DFT results

At the r2SCAN+rVV10 level, the band of the antisymmetric Hf-Cl stretch of Cl bonded to Hf (mixed with the skeletal bend at Hf bonded to two Cl and three O; 2 modes per cell) at the reacting site after the step O-HfCl3* + iPrOH → O-HfCl2(OiPr)* + HCl (earlier: HfCl4 binds at O-H and loses Cl as HCl) on α-cristobalite SiO2(101) with 4.9 single silanols per nm² (1.6 nm² cell) (remark: not checked against measurements; the product may have lower forms; less sure, as it couples to atoms that were held) shows an integrated IR absorption intensity per cell, polarised along the surface normal of 10 km/mol.